DFT results

According to PBE+D3(BJ), neutral Zn on the Mg site (site 2 of 3) in magnesium zinc oxide Mg<sub>3</sub>ZnO<sub>4</sub> in Pm (32-atom cell, from the pure elements) (remark: doubtful: it includes the strain energy of another functional's geometry) has a formation energy of 2.46 eV.
According to r2SCAN+rVV10, a neutral missing S atom in platinum sulfide PtS<sub>2</sub> in P-3m1 (27-atom cell, S-rich) (remark: doubtful: it relaxed to a cell whose proportions differ from the given one's by over 8%) has a formation energy of 2.31 eV.
At the PBE level, a neutral missing Al atom in Pt<sub>3</sub>In<sub>5</sub>Al intermetallic in P3m1 (36-atom cell, from the pure elements) (remark: doubtful: it includes the strain energy of another functional's geometry) shows a formation energy of 1.69 eV.
According to r²SCAN, a neutral missing Br atom in rutile-type CaBr<sub>2</sub> (24-atom cell, Br-rich) has a formation energy of 4.57 eV.
At the r²SCAN level, a neutral missing Ni atom in cobalt nickel silicide CoNi<sub>3</sub>Si<sub>8</sub> in Pm-3m (24-atom cell, from the pure elements) (remark: doubtful: it includes the strain energy of another functional's geometry) shows a formation energy of 2.79 eV.
At the LDA level, neutral P on the Ga site in GaIn<sub>3</sub>P<sub>3</sub>As in R3m (32-atom cell, from the pure elements) (remark: doubtful: it includes the strain energy of another functional's geometry) shows a formation energy of 1.98 eV.
According to MACE-MPA-0+D3(BJ) (machine-learned potential), a neutral missing S atom (site 1 of 5) in cadmium manganese sulfide Cd<sub>4</sub>MnS<sub>5</sub> in Cm (30-atom cell, from the pure elements) has a formation energy of 2.73 eV.
According to vdW-DF-C09, a neutral missing Na atom (site 1 of 2) in sodium nickel titanium oxide Na<sub>2</sub>NiTiO<sub>4</sub> in P2/m (32-atom cell, from the pure elements) (remark: doubtful: it includes the strain energy of another functional's geometry) has a formation energy of 2.37 eV.
At the r2SCAN+D3(BJ) level, a neutral Cd vacancy (11-fold site) in Au5Cd8 in I-43m (26-atom cell, Au-rich) (remark: doubtful: it includes the strain energy of another functional's geometry) shows a formation energy of 0.42 eV.
According to PBE+D3(BJ), a neutral missing Ca atom (next to 3 O and 3 S) in Ca<sub>6</sub>O<sub>4</sub>SeS in P-3m1 (36-atom cell, from the pure elements) (remark: doubtful: it includes the strain energy of another functional's geometry) has a formation energy of 5.86 eV.
According to PET-OMAD-S (machine-learned potential), a neutral Ge vacancy in SnGeSi4 in P-1 (36-atom cell, from the pure elements) has a formation energy of 2.37 eV.
At the r²SCAN level, a neutral O interstitial defect in α′-InAg<sub>3</sub> in Pm-3m (32-atom cell, In-rich) (remark: doubtful: it includes the strain energy of another functional's geometry) shows a formation energy of -1.08 eV.
According to PBEsol, a neutral missing O atom (site 1 of 4) in barium strontium titanium oxide BaSr<sub>2</sub>Ti<sub>3</sub>O<sub>9</sub> in P4/mmm (30-atom cell, from the pure elements) has a formation energy of 5.44 eV.
At the PET-MAD-S 1.6 (machine-learned potential) level, a neutral missing Hf atom in hafnium platinum silicide HfPtSi<sub>2</sub> in Pmn2<sub>1</sub> (32-atom cell, from the pure elements) shows a formation energy of 2.19 eV.
According to SevenNet-l3i5 (machine-learned potential), a neutral missing Si atom in Ge<sub>3</sub>Si in R-3m (32-atom cell, Ge-rich) has a formation energy of 1.39 eV.
At the PET-OMAD-S (machine-learned potential) level, a neutral Nb-on-Ta antisite in TaNbN in P3m1 (27-atom cell, from the pure elements) shows a formation energy of 0.03 eV.